Calculated properties

## Hf₄Pd₅In (space group P4/mmm)
SevenNet-l3i5 (machine-learned potential) results
formation enthalpy: -0.64 eV per atom

## LaCoNiGa₅ (space group C2/c)
r2SCAN meta-GGA results
volume per atom: 16.8 Å3/atom

## ZnInPO (space group Pmc2₁), [100] axis strained uniaxially by -0.75%
r2SCAN meta-GGA results
largest P–ligand distance in the first coordination shell: 2.519 Å
average strain perpendicular to the loading direction: 0.327 %

## Co6PtNi (space group Pmm2)
EAM (force field) results
K0: 195 GPa

## Nb3MoRu2 (space group P4/mmm), -1.5% uniaxial strain along [001]
r2SCAN meta-GGA results
total energy per atom referenced to zero strain: 3.772 meV atom⁻¹
uniaxial stress (tension positive): -4.682 GPa

## Rb₂MoBr₆ (space group Fm3̄m)
r2SCAN meta-GGA results
volume per atom: 32.7 Å3/atom

## Sc₄IrCo (space group P4/mmm)
GGA-PBEsol results
formation enthalpy: -0.45 eV per atom

## NpPd₂Si₂ (space group I4/mmm), under biaxial strain of +3.6% in the (110) plane
GGA-PBEsol results
remark: not the ground state
unit-cell edge length a: 4.020 Å
c: 10.62 Å
density: 9.821 g cm⁻³
mean distance to the closest neighbouring atom: 2.545 Å
shortest Si–neighbor distance in the first coordination shell: 2.384 Å
largest Si–ligand distance in the first coordination shell: 2.486 Å

## PbNb₆S₁₆ (space group Amm2), at 1 GPa
SCAN+rVV10 results
electronic density of states near the Fermi level (within about 0.4 eV): 0.285 states/eV per atom

## Ti₆Fe₅Al (space group Immm)
DFT-LDA results
electronic density of states near the Fermi level (within about 0.4 eV): 0.902 states/eV per atom

## Mg₄Pt₂PdAu (space group R3̄m)
r2SCAN meta-GGA results
formation enthalpy: -0.78 eV per atom

## MnPt7 (space group R-3m)
r2SCAN meta-GGA results
elastic tensor component C44: 68.16 GPa
maximum site-projected spin moment: 4.288 μB
ν (Hill average): 0.363
polycrystalline longitudinal sound velocity: 4.242 km/s
speed of sound (shear waves, polycrystal): 1.965 km/s
Debye temperature from elastic constants: 266.2 K

## CdMnSn (space group P4/nmm)
HSE06 hybrid DFT results
remark: not the ground state
volume per atom: 22.4 Å3/atom

## Nb₃Ga₂ (space group P4/mbm), lattice fixed to that of Nb₃Sn₂
TASK results
electronic density of states near the Fermi level (within about 0.2 eV): 0.435 states/eV per atom

## TiTaRu₂Si₄ (space group P4mm)
AM05 results
theoretical energy gap: 0.00 eV

## Ga₃Al₃N₅P (space group Pmm2)
SevenNet-0 (machine-learned potential) results
formation enthalpy: -0.76 eV per atom